Simulation summary

MnFe₄Co₂Pt (I4/mmm, tetragonal) / DFT-PBEsol / density of states within about 0.2 eV of the Fermi energy 0.811 states/eV per atom / spin polarisation near the Fermi level -39.57 % / highest spin magnetic moment among all atomic sites 2.704 μ_B / M_orb for the most magnetic atomic species 0.062 μ_B / Hill shear modulus 88.41 GPa / E_Hill 232.8 GPa
RbAu₃S₂ (C2/m, monoclinic) / DFT-PBEsol / mean atomic volume 27.0 A^3/atom
CuAl₈ (I4/mmm, tetragonal) / EAM (force field) / mean atomic volume 14.9 A^3/atom
Ca₃MgZn₂N₂As₂ (Pm, monoclinic) / DFT (LDA) / theoretical E_gap 0.30 eV
CGeSi (P-3m1) / DFT-HSE06 / theoretical E_gap 0.00 eV
AgGaTe₂ (I-42d, tetragonal), (001) in-plane biaxial strain of +1% / DFT-HSE06 / strain perpendicular to the (001) plane -1.286 %
Al₄SiO₈ (C2/m, monoclinic), (001) in-plane biaxial strain of -1.2% / rigid-ion Morse (force field) / mean atomic volume 9.1 A^3/atom
Fe₅Co₂Pt (R3m, rhombohedral), cell parameters taken from Fe₅Co₂Ni / DFT-PBEsol / magnetic moment 2.06 μB/atom
Ta₃VMn₄Co₈ (Pm-3m, cubic), (111) in-plane biaxial strain of +1.5% / DFT-PBEsol / density of states within about 0.4 eV of the Fermi energy 0.768 states/eV per atom / spin polarisation near the Fermi level 24.65 % / highest spin magnetic moment among all atomic sites 3.251 μ_B / E_strain 6.913 meV per atom / mean in-plane stress (negative in compression) 5.937 GPa
NbRuSi (Pnma) / PET-OMat-S (machine-learned potential) (remark: without LO-TO splitting) / highest-frequency Γ mode without LO–TO splitting 399 cm-1
Ag₃Al₅ (Pmmm, orthorhombic) / MS-PBEl / mean atomic volume 16.6 A^3/atom
RuAgCo (P3m1), on the lattice of RuIrCo / DFT-PBEsol / mean nearest-neighbour (NN) spacing 2.525 angstrom / average of the 12 shortest interatomic distances from the Ag site 2.649 angstrom